First-principles data

Crystal & Space group & Case & Method & Result \\
\hline
Ti2Ni3Si4 & P21/c & - & r2SCAN-L & density of electronic states g(E) within roughly 0.4 eV on either side of the Fermi level 0.469 states/eV per atom \\
MgZr2Ir3 & P4/mmm, tetragonal & Pt_Ir defect (next to 6 Ir, 4 Mg and 4 Zr), sublattice concentration 1/12 & DFT (r2SCAN) & density of electronic states g(E) within roughly 0.4 eV on either side of the Fermi level 0.489 states/eV per atom \\
TiTaMoRu & F-43m & Hf substituting for Mo, 1 in 8 & rMS-RPBEl & density of electronic states g(E) within roughly 0.4 eV on either side of the Fermi level 0.659 states/eV per atom \\
Mg3WN3 & Cmcm, orthorhombic & - & vdW-DF-cx & density of electronic states g(E) within roughly 0.4 eV on either side of the Fermi level 0.060 states/eV per atom \\
Pd5Ag2Bi & C2/m & neutral Bi-on-Ag antisite, 32-atom cell & optPBE-vdW & density of electronic states g(E) within roughly 0.4 eV on either side of the Fermi level 0.450 states/eV per atom \\
Ru4Rh3 & P63/m, hexagonal & - & HSE12s & density of electronic states g(E) within roughly 0.4 eV on either side of the Fermi level 0.827 states/eV per atom \\
Sr2Zn3Al4Si & P-4m2, tetragonal & - & r2SCAN-L & density of electronic states g(E) within roughly 0.4 eV on either side of the Fermi level 0.318 states/eV per atom \\
CoPtNi2Al2 & P4mm & Ru substituting for Co, 1 in 4 & r2SCAN+rVV10 & density of electronic states g(E) within roughly 0.4 eV on either side of the Fermi level 0.654 states/eV per atom; spin polarization ratio near the Fermi energy -19.62 %; M_tot per cell 6.351 μ_B; largest atomic spin magnetic moment 1.786 μ_B \\